r2SCAN+rVV10 with HSE06 band edges run on P6₃/mmc Dy(0001)/P4₂/mnm MgF₂(100) interface (remark: this method failed a lab check: a barrier's change between two metals on one substrate; 4f levels left out) finished: ΦBn = 1.93 eV, ΦBp = 7.70 eV
r2SCAN with HSE06 band edges run on InGaAs₂(110) covered by Ru (remark: this method failed a lab check: a barrier's change between two contacts on one III–V crystal; this method failed a lab check: a barrier's change between two nitrides or other such compounds on Si or Ge) finished: ΦBn = -0.437 eV, ΦBp = 0.956 eV
r2SCAN+rVV10 with HSE06 band edges run on P6₃/mmc Pt₂B(0001)/P4₂/nmc ZrO₂(001) interface (remark: this method failed a lab check: a barrier's change between two metals on one substrate) finished: ΦBn = 1.44 eV, ΦBp = 4.25 eV
r2SCAN+rVV10 with HSE06 band edges run on Pnma NiGe(101)/P4₂/mnm GeO₂(110) interface (remark: this method failed a lab check: a barrier's change between two metals on one substrate) finished: ΦBn = 0.899 eV, ΦBp = 2.85 eV
r2SCAN+rVV10 with HSE06 band edges run on TaS₂–PtS₂ monolayer interface (remark: this method failed a lab check: a barrier's change between two contacts, against spectra) finished: ΦBn = 1.64 eV, ΦBp = 1.01 eV
r2SCAN+rVV10 with HSE06 band edges run on interface between Ir(001) and MgF₂(101) finished: ΦBn = 3.95 eV
r2SCAN+rVV10 with HSE06 band edges run on C2/m TiO(001)/Fm3̄m Ar(110) interface (remark: this method failed a lab check: a barrier's change between two metals on one substrate) finished: ΦBn = 2.95 eV, ΦBp = 7.46 eV
r2SCAN+rVV10 with HSE06 band edges run on Td-WTe₂–MoTe₂ monolayer interface (remark: this method failed a lab check: a barrier's change between two contacts, against spectra) finished: ΦBn = 1.01 eV, ΦBp = 0.367 eV
r2SCAN+rVV10 with HSE06 band edges run on P4₂/mnm TaO₂(100)/F4̄3m BeTe(110) interface (remark: this method failed a lab check: a barrier's change between two metals on one substrate) finished: ΦBn = 1.89 eV, ΦBp = 0.490 eV
r2SCAN+rVV10 with HSE06 band edges run on Fm3̄m Co₂MnSn(100)/Fm3̄m CaSe(100) interface (remark: this method failed a lab check: a barrier's change between two metals on one substrate) finished: ΦBn = 0.699 eV, ΦBp = 2.15 eV
r2SCAN+rVV10 with HSE06 band edges run on monolayer ZrS2 on graphite (remark: this method failed a lab check: a barrier's change between two contacts, against spectra) finished: ΦBn = 0.253 eV, ΦBp = 1.73 eV
r2SCAN+rVV10 with HSE06 band edges run on I4/mcm TiSb₂(101)/F4̄3m BP(110) interface (remark: this method failed a lab check: a barrier's change between two metals on one substrate) finished: ΦBn = 1.03 eV, ΦBp = 0.922 eV
r2SCAN+rVV10 with HSE06 band edges run on P6₃/mcm Nb₅N₆(0001)/P6₃/mmc LiO(0001) interface (remark: this method failed a lab check: a barrier's change between two metals on one substrate) finished: ΦBn = 3.25 eV, ΦBp = 1.11 eV
r2SCAN+rVV10 with HSE06 band edges run on P-6m2 WN(10-10) on R-3c Al2O3(11-23), fit 4 (remark: this method failed a lab check: a barrier's change between two metals on one substrate) finished: ΦBn = 6.39 eV, ΦBp = 1.80 eV
r2SCAN+rVV10 with HSE06 band edges run on I4/mmm WSi2(110) on F-43m SiGe(110), fit 2 (remark: this method failed a lab check: a barrier's change between two metals on one substrate) finished: ΦBn = 0.856 eV, ΦBp = 0.153 eV
r2SCAN+rVV10 with HSE06 band edges run on Pbam Y₄C₅(010)/Pnma Ca₂Si(001) interface (remark: this method failed a lab check: a barrier's change between two metals on one substrate) finished: ΦBn = 0.597 eV, ΦBp = 0.0797 eV
r2SCAN+rVV10 with HSE06 band edges run on Pm-3m Ba3SnO(100) on Fm-3m LiF(100) (remark: this method failed a lab check: a barrier's change between two metals on one substrate) finished: ΦBn = 5.11 eV, ΦBp = 6.74 eV
r2SCAN+rVV10 with HSE06 band edges run on interface between Pt₃Sn(111) and ZrSiO₄(100) finished: ΦBn = 2.59 eV
r2SCAN+rVV10 with HSE06 band edges run on P4/mbm Mo₃B₂(201)/F4̄3m CuI(110) interface (remark: this method failed a lab check: a barrier's change between two metals on one substrate) finished: ΦBn = 1.24 eV, ΦBp = 1.32 eV
r2SCAN+rVV10 with HSE06 band edges run on Fm3̄m Ag(111)/F4̄3m SiC(110) interface (remark: this method failed a lab check: a barrier's change between two metals on one substrate) finished: ΦBn = 0.663 eV, ΦBp = 1.56 eV [observed: Ag on SiC (6H): Schottky barrier for electrons = 1.1 eV (300 K, n-type, C face, I-V), Schottky barrier for holes = 1.15 eV (p-type, photoresponse)]
r2SCAN+rVV10 with HSE06 band edges run on interface between Fe(110) and MgWO₄(010) finished: ΦBn = 0.577 eV
r2SCAN+rVV10 with HSE06 band edges run on Pm-3m RuAl(110) on R-3m B6As(10-11) (remark: this method failed a lab check: a barrier's change between two metals on one substrate) finished: ΦBn = 2.17 eV, ΦBp = 1.22 eV
r2SCAN+rVV10 with HSE06 band edges run on Pm3̄m FeCo(110)/Pm3̄m KZnF₃(100) interface, fit 2 (remark: this method failed a lab check: a barrier's change between two metals on one substrate) finished: ΦBn = 2.50 eV, ΦBp = 3.87 eV
r2SCAN+rVV10 with HSE06 band edges run on R3̄m Sb(0001)/Fm3̄m NaCl(100) interface (remark: this method failed a lab check: a barrier's change between two metals on one substrate) finished: ΦBn = 3.67 eV, ΦBp = 3.02 eV